Ag2Li2SrP2 (R-3m); MACE-MPA-0 (machine-learned potential); incompressibility 56 GPa
BaPdO3 (C2/m); DFT (PBEsol); θ_D from the mean sound velocity 296.0 K
Ge5Si7 (P3m1); PET-OMAD-S (machine-learned potential); elastic stiffness c44 40.99 GPa; Poisson's ratio (Hill) 0.254; hardness (Vickers, empirical estimate) 6.986 GPa; longitudinal sound speed in the polycrystalline material 6.168 km s⁻¹; transverse wave speed c_T in a polycrystalline solid 3.543 km s⁻¹; θ_D from the mean sound velocity 424.6 K
SrYRu2Ge2 (P4mm); hybrid DFT (HSE06); calculated bandgap 0.00 eV
Sc4CB (P2/m); DFT (PBEsol); E_f -0.24 eV atom⁻¹
Ag2TlBiI4Br2 (P1), on the lattice of Na2TlBiI4Br2; DFT (PBEsol); calculated bandgap 1.96 eV
Hg6S2SeTe3 (P3m1); M06-2X; calculated bandgap 1.71 eV
ordered Zr1.5Ti1.5Te2 (Amm2), +2% strain along [100], no Poisson relaxation; r2SCAN+D3(BJ); lowest ω_opt(Γ) (< 0 if imaginary) 60.53 cm⁻¹
Ag2HgSnS4 (I-42m); hybrid DFT (HSE06); E_f -0.31 eV atom⁻¹
Li3LuSc2Te6 (P-31m); hybrid DFT (HSE06) (remark: doubtful: it includes the strain energy of another functional's geometry); ΔH_mix relative to LiLuTe2 (P-3m1) and LiScTe2 (P-3m1) 3.360 meV/atom
SnGeSi (C2/m); DFT (PBEsol); average DOS within approximately ±0.2 eV of the Fermi level 0.034 states/eV per atom
As2OSeS (P1); r2SCAN+D3(BJ); atomic volume 21.6 Å^3/atom